According to PET-OMat-S (machine-learned potential), a neutral Cu vacancy in L11 PtCu (space group R-3m) (32-atom cell, Cu-rich) has a formation energy of 1.11 eV.
At the PBE+D3(BJ) level, neutral selenium on the bismuth site (next to 3 Bi and 3 Se) in laitakarite (Bi₄Se₃) (space group R3̄m) (28-atom supercell, Se-rich conditions) shows a formation energy of -0.96 eV.
According to DFT-PBEsol, a neutral vacancy on the arsenic sublattice in Al₂PAs (space group R3m) (in-plane biaxial strain of +4.5%, (0001) orientation (pseudocubic {111}), 28-atom simulation cell, elemental phases as reference) has a formation energy of 4.27 eV.
According to DFT (LDA), a neutral Sb-on-Sc antisite in ScGe2SbTe5 (space group P3m1) (36-atom cell, from the pure elements) has a formation energy of 2.93 eV.
According to PET-MAD-S 1.6 (machine-learned potential), a neutral Ga-on-As antisite in Ga3AlN3As (space group P3m1) (32-atom cell, from the pure elements) has a formation energy of 0.03 eV.
According to SevenNet-0 (machine-learned potential), a neutral Mo-on-W antisite (next to 6 Te) in WMoS2Te2 (space group P3m1) (36-atom cell, from the pure elements) (remark: doubtful: it includes the strain energy of another functional's geometry) has a formation energy of -0.56 eV.
According to DFT-r2SCAN, neutral tin on the silver site (site 1 of 3) in Ag₃Cu₃Sn₂ (space group Pm) (relative to the pure elements, supercell of 32 atoms) has a formation energy of 0.98 eV.
According to DFT-r2SCAN, neutral gold on the silver site (next to 8 Ag, 2 Au and 2 Sn) in AuAg₉InSn (space group P4mm) (relative to the pure elements, supercell of 24 atoms) has a formation energy of -0.15 eV.
At the DFT (LDA) level, neutral sulfur on the tellurium site (site 2 of 3) in Mg₂Zn₄S₃Te₃ (space group P3m1) (relative to the pure elements, supercell of 36 atoms) (remark: doubtful: it includes the strain energy of another functional's geometry) shows a formation energy of -0.82 eV.
According to RPBE, a neutral copper interstitial in CaPbMo₂O₈ (space group I4̄) (relative to the pure elements, supercell of 24 atoms) (remark: doubtful: it includes the strain energy of another functional's geometry) has a formation energy of 3.54 eV.
According to MACE-MPA-0 (machine-learned potential), a neutral vacancy on the hafnium sublattice in HfTiSi₄ (space group Amm2) (relative to the pure elements, supercell of 30 atoms) has a formation energy of 3.52 eV.
At the r2SCAN+D3(BJ)-ATM level, a neutral Zr vacancy (site 3 of 4) in ZrSnC2 (space group P3m1) (48-atom cell, from the pure elements) (remark: doubtful: it includes the strain energy of another functional's geometry) shows a formation energy of 8.92 eV.